1. Ir5Au (space group Cmmm), -1% biaxial strain in the (100) plane: r2SCAN mean atomic volume 14.6 Å³ per atom
2. Cr₂OSBr₂ (space group Pmmn), P = 1 GPa: LDA (remark: doubtful: the gap is so narrow that the bands may be crossed or inverted) theoretical E_g 0.02 eV